Crystal & System & Method & Remark & Result \\
\hline
bare Ta(110) slab & O atom (in OH; bonded to H, and to 3 Ta of the surface; one of 2 alike) of reacted H2O2 (split into 2 × OH (on Ta)), θ = 0.81 nm⁻² & r2SCAN+rVV10 & other products may be lower & length of the O–H bond 0.96 Å; shortest O–Ta_surf bond distance 2.18 Å; O-Ta bond length to surface (max) 2.23 Å; height above the topmost non-hydrogen atom of the adsorbate-free surface 1.4 Å \\
hydroxyl-terminated wurtzite ZnO(0001) with bridging OH at a surface density of 5.6 nm⁻² & surface O atom (bonded to H and 2 Zn; accepting an H bond from O; 0.2 Å above the adsorbate-free surface's top heavy atom) beside the adsorbed product of the step O-InEt2* + H2O → O-InEt(OH)* + C2H6 (earlier: InEt3 binds at O-H and loses Et as C2H6), θ = 0.92 nm⁻² & r2SCAN+rVV10 & the slab has an unscreened polarization field; the product may have lower forms & length of the O–H bond 0.96 Å; shortest O-Zn bond distance 2.06 Å; distance from O to its farthest bonded Zn neighbor 2.08 Å; H···acceptor distance of the hydrogen bond accepted from O 2.23 Å \\
La2O3(0001) (hexagonal phase, clean surface) & O atom (bonded to H and C, and to La of the surface; donating an H bond to O) of intact adsorbed acetylacetone (enol), θ = 0.83 nm⁻² & r2SCAN+rVV10 & at best metastable, as a reacted form is lower & length of the O–H bond 1.00 Å; length of the O–C bond 1.43 Å; interatomic distance of the O-La bond (adsorbate to substrate) 2.59 Å; H-to-acceptor separation in the H bond donated to oxygen 1.62 Å; height above the topmost non-hydrogen atom of the adsorbate-free surface 1.8 Å \\
2H-WSe2 & pair made of interstitial hydrogen and an oxygen-on-selenium substitution, 2H phase, experimental lattice constants, charge state +1, C_3v symmetry & RPBE & - & bond length r(O–H) in the defect centre 0.977 Å \\
silanol-terminated SiO2 (α-cristobalite, (101) face) with 4.9 single ≡Si–OH sites per nm² & surface O atom (bonded to H and Si, and to In of the adsorbate; 0.1 Å above the adsorbate-free surface's top heavy atom) beside the adsorbed product of the step O-InMe2* → O-In(CH2)* + CH4 (earlier: InMe3 binds at O-H and loses Me as CH4), θ = 0.61 nm⁻² & r2SCAN+rVV10 & the product may have lower forms & length of the O–H bond 0.96 Å; length of the O–Si bond 1.65 Å; interatomic distance of the O-In bond (substrate to adsorbate) 2.43 Å \\
OH-terminated amorphous HfO2 (6.7 OH nm⁻²) & surface O atom (bonded to H and Hf, and to Si of the adsorbate; donating an H bond to Cl; 0.1 Å below the adsorbate-free surface's top heavy atom; one of 2 alike) beside intact adsorbed Si2Cl6, θ = 0.84 nm⁻² & r2SCAN+rVV10 & one small patch, and a learned potential made the glass; at best metastable, as a reacted form is lower & length of the O–H bond 0.98 Å; length of the O–Hf bond 2.18 Å; interatomic distance of the O-Si bond (substrate to adsorbate) 1.81 Å; H-to-acceptor separation in the H bond donated to chlorine 2.18 Å \\
OH-terminated anatase TiO2(001) (4.7 terminal OH nm⁻²) & O atom (in C11H19O2Ti; bonded to H and Ti, and to Ti of the surface) of the adsorbed product of the step O-Ti(C5Me5)(OMe)2* + H2O → O-Ti(C5Me5)(OH)(OMe)* + MeOH (earlier: Ti(C5Me5)(OMe)3 binds at O-H and loses OMe as MeOH), θ = 0.78 nm⁻² & r2SCAN+rVV10 & the real surface's full reconstruction is left out; the product may have lower forms & length of the O–H bond 0.96 Å; length of the O–Ti bond 2.00 Å; interatomic distance of the O-Ti bond (adsorbate to substrate) 2.05 Å; height above the topmost non-hydrogen atom of the adsorbate-free surface 0.4 Å \\
hydroxylated α-Al2O3(0001), with 15.3 bridging OH per nm² & surface O atom (bonded to H and 2 Al, and to Ga of the adsorbate; donating 2 H bonds to O; 0.2 Å above the adsorbate-free surface's top heavy atom; one of 2 alike) beside reacted Ga2Cl6 (split into 2 × Cl3Ga (on O)), coverage 0.73 per nm² & r2SCAN+rVV10 & other products may be lower & length of the O–H bond 0.99 Å; shortest O-Al bond distance 1.93 Å; distance from O to its farthest bonded Al neighbor 2.23 Å; interatomic distance of the O-Ga bond (substrate to adsorbate) 1.94 Å; H···O length of the shortest donated hydrogen bond 1.93 Å \\